First-principles data

Task: estimate the MACE-MPA-0 (machine-learned potential) result for SrCa3O12 (space group C2).
Answer: B<sub>0</sub> 72 GPa

Task: estimate the DFT (PBEsol) result for orthorhombic Ba<sub>3</sub>Sr<sub>3</sub>Mg<sub>3</sub>ZnHg<sub>2</sub>N<sub>3</sub> (space group Pmmm).
Answer: B<sub>0</sub> 43 GPa

Q: What does DFT-LDA give for Cs3InBr4 (space group I4/mmm)?
A: The B<sub>0</sub> is 23 GPa.

Task: estimate the DFT (PBEsol) result for PdNi2Si4 (space group R-3m).
Answer: B<sub>0</sub> 172 GPa